Computed values

Q: What does r2SCAN+rVV10 give for BaCaIn2Cl6 (R3)?
A: The electron effective mass is 1.00 m_e.

Q: What does r2SCAN meta-GGA give for barium aluminum tantalate (Fm3̄m, cubic)?
A: The electron effective mass is 1.10 m_e.

Task: estimate the r2SCAN meta-GGA result for Hf₂N₂S (P3̄m1, trigonal).
Answer: electron effective mass 0.45 m_e

Q: What does r2SCAN+U give for Ba₂LuUO₆ (I4/m, tetragonal)?
A: The electron effective mass is 4.00 m_e.

Q: What does r2SCAN+rVV10 give for CsPaP₂ (R3̄m, rhombohedral)?
A: The electron effective mass is 6.30 m_e.

Q: What does r2SCAN+rVV10 give for Rb₂CaHfTe₄ (P2/m, monoclinic)?
A: The electron effective mass is 0.49 m_e.

Q: What does r2SCAN+rVV10 give for C₄H₅N₅O₂ (P2₁/c, monoclinic)?
A: The electron effective mass is 7.40 m_e.

Q: What does r2SCAN+rVV10 give for antifluorite Na2Se (Fm-3m)?
A: The electron effective mass is 0.27 m_e.

Q: What does r2SCAN+rVV10 give for Na₂Li₃TlBr₆ (C2/m, monoclinic)?
A: The electron effective mass is 0.58 m_e.

Q: What does r2SCAN meta-GGA give for LiAgRhF5 (C2/c)?
A: The electron effective mass is 3.10 m_e.

Q: What does r2SCAN+rVV10 give for K₃Sm₂TbSe₆ (C2/m, monoclinic)?
A: The electron effective mass is 0.52 m_e.

Q: What does r2SCAN+rVV10 give for Cs2Ho2PuS6 (C2/m)?
A: The electron effective mass is 40.00 m_e.

Q: What does r2SCAN+rVV10 give for LaCuSe₂ (P2/m, monoclinic)?
A: The electron effective mass is 0.54 m_e.

Q: What does r2SCAN meta-GGA give for dysprosium tantalate (P2/c, monoclinic)?
A: The electron effective mass is 1.90 m_e.

Q: What does r2SCAN meta-GGA give for Ac₂ZnRhO₆ (P2₁/c, monoclinic)?
A: The electron effective mass is 11.00 m_e.

Q: What does r2SCAN meta-GGA give for Na₃US₄ (Cmmm, orthorhombic)?
A: The electron effective mass is 19.00 m_e.

Task: estimate the r2SCAN meta-GGA result for CaMgNp₂O₈ (Cmmm, orthorhombic).
Answer: electron effective mass 5.20 m_e

Q: What does HSE06 hybrid DFT give for Sr₃NiIrO₆ (R3̄c, rhombohedral)?
A: The electron effective mass is 12.00 m_e.

Q: What does r2SCAN meta-GGA give for Tl₂Np₂O₇ (C2/m, monoclinic)?
A: The electron effective mass is 3.20 m_e.

Q: What does r2SCAN+rVV10 give for C₂₀H₃₄N₂NiO₁₀ (P1̄, triclinic)?
A: The electron effective mass is 32.00 m_e.

Task: estimate the r2SCAN+U result for MgMnF₅ (P2₁/c, monoclinic).
Answer: electron effective mass 15.00 m_e

Task: estimate the r2SCAN meta-GGA result for cubic silver(I) oxide.
Answer: electron effective mass 0.53 m_e
When it is measured, the electron mass is 0.7 m_e.

Q: What does r2SCAN+U give for CaV4O10 (Pmm2)?
A: The electron effective mass is 5.30 m_e.

Task: estimate the r2SCAN meta-GGA result for SrGeS₂ (Pmc2₁, orthorhombic).
Answer: electron effective mass 0.41 m_e